First-principles data

crystal & space group & case & theory & remark & result & expt. \\
\hline
Cd2 S3 Se1 Sn2 & Cm, no. 8 & - & PBEsol & - & Debye temperature (elastic) 164.3 K & - \\
Ag6 In1 Sb1 & P$\bar{6}$m2, no. 187 & - & PET-OMat-S (machine-learned potential) & without LO-TO splitting & top zone-centre optical mode 142 cm^-1 & - \\
Sr6AsN & C2/m & -3% uniaxial strain along [100] & HISS & - & density of states within about 0.2 eV of the Fermi energy 0.639 states/eV per atom; energy difference ΔE with respect to the unstrained lattice 3.705 meV atom⁻¹; uniaxial stress (tension positive) -0.874 GPa & - \\
sphalerite (ZnS) & - & +2% axial strain along [001] at fixed cross-section & r2SCAN+D4 & - & minimum optical phonon frequency ω$_{min}$ at the Γ point (imaginary modes negative) 268.1 cm^-1; average ε$_∞$ 5.433; mean long-wavelength refractive index 2.331; birefringence n$_∥$ − n$_⊥$ relative to the optic axis 0.016 & unstrained ZnS (sphalerite, F-43m): refractive index 2.37 (at 589 nm, mineral); unstrained ZnS (wurtzite, P63mc): size of the birefringence 0.02; unstrained ZnS (zincblende, F-43m): electronic permittivity 5 \\